- GdLuO4Yb (Cmc2_1, no. 36): DFT (r2SCAN) formation energy -3.55 eV/atom
- AgAuF4 (C2/m, no. 12): DFT (r2SCAN) formation energy -1.25 eV/atom
- Mg4Ge2MoO11 (C2), no spin: DFT (r2SCAN) formation energy -2.36 eV/atom
- PVZr (Pnma, no. 62): DFT (r2SCAN) formation energy -1.22 eV/atom
- MnPdGe (Ima2): DFT (r2SCAN) formation energy -0.40 eV/atom
- Ni2O7P2 (P-31m, no. 162): r2SCAN+U formation energy -2.07 eV/atom
- F5GeSc (Ama2, no. 40): r2SCAN+rVV10 formation energy -3.35 eV/atom
- LaRhSi (P4/nmm): DFT (r2SCAN) formation energy -1.00 eV/atom
- AlCeNi (P-62m, no. 189): DFT-PBE formation energy -0.56 eV/atom
- Au7Ga3Ni2 (P4/mmm, no. 123): DFT (r2SCAN) formation energy -0.12 eV/atom
- NaAlSi (Pnma): LAK formation energy -0.09 eV/atom
- WOCl2 (C2/m), no spin: r2SCAN+rVV10 formation energy -1.53 eV/atom; vs measured: WOCl2 (phase not stated): formation enthalpy = -648 kJ/mol (298 K)
- SmTl (P4/mmm): DFT-PBE formation energy -0.38 eV/atom
- CoI2 (Pnnm, no. 58): r2SCAN+U+rVV10 formation energy -0.21 eV/atom; vs measured: CoI2 (P-3m1): formation enthalpy = -86 kJ/mol (298 K)
- LiS2Y (P2_12_12_1, no. 19): DFT (r2SCAN) formation energy -2.11 eV/atom
- F7Gd2Rb (P4/mbm, no. 127): DFT-PBE formation energy -3.78 eV/atom
- F3Mn (P3_121, no. 152): r2SCAN+U formation energy -2.76 eV/atom; vs measured: F3Mn (C2/c): formation enthalpy = -1071 kJ/mol (298.15 K)
- SrReO3 (Pnma): DFT (r2SCAN) formation energy -2.21 eV/atom
- Mg2ScRuO6 (P-1): DFT (r2SCAN) formation energy -2.52 eV/atom
- Yb3LuMg3Al (R-3m): DFT (r2SCAN) formation energy -0.15 eV/atom
- KNaNi2F6 (Cmcm): DFT (r2SCAN) formation energy -2.59 eV/atom
- Be4FeNi3 (Im-3m, no. 229): DFT (r2SCAN) formation energy -0.32 eV/atom
- H8Hf3Mg (Pm-3m, no. 221): DFT (r2SCAN) formation energy -0.47 eV/atom
- BCd2P5 (I-4, no. 82): DFT-PBE formation energy -0.06 eV/atom